When Mo(CO)6 adsorbed on a full inhibitor layer of acetylacetone (enol) (bound by Hacac → C5H7O2* + ½ H2; 2.7 per nm²), less one molecule per cell, on bare tungsten(110) (1.48 nm² cell) is calculated with transition-state theory on rev-vdW-DF2//r²SCAN+rVV10 (remark: not checked against measurements; the adsorbed molecule has taken so much charge that it has all but reacted; with estimated vibrations), the molecular desorption activation energy from the local Arrhenius slope at 250 °C is 4.83 eV, the base-10 logarithm of the rate constant for desorption of the intact molecule in s⁻¹ at 150 °C is -38.1, the base-10 logarithm of the rate constant for desorption of the intact molecule in s⁻¹ at 250 °C is -27.0 and the base-10 logarithm of the rate constant for desorption of the intact molecule in s⁻¹ at 350 °C is -19.6. When substitutional S on Si sites at the (114)[1-10] symmetric tilt grain boundary of C11b-MoSi₂ (substituting for Si 2.0 Å from the boundary plane, one solute atom per 0.81 nm²) is calculated with DFT (r2SCAN) (remark: not checked against measurements), the solute binding energy relative to a substitutional site in bulk MoSi₂, negative if bound is -1.03 eV. We ran dielectric-dependent range-separated hybrid r²SCAN on the S adatom on freestanding 1L-MoS₂ (2H, biaxial strain ε = +4%) and found that its q at E_F = E_VBM + E_g/2 is 0.00 e and its unique stable charge state is 0.00 e. When an In atom (bonded to 5 O; to 6 O without the defect; 2.54 Å from the defect) at interstitial H (charge +1; as a hydroxyl; nearest metals Zn at 2.5 Å, In at 2.5 Å, Zn at 2.7 Å, In at 2.8 Å and Ga at 3.5 Å) in non-crystalline In–Ga–Zn oxide with [In]:[Ga]:[Zn] = 3:1:2 is calculated with LAK on r²SCAN geometries (remark: such values missed their lab check, which had only other elements; a learned potential made the glass; includes a lasting rearrangement of the glass), the ¹¹⁵In quadrupolar coupling constant C_Q is -77 MHz.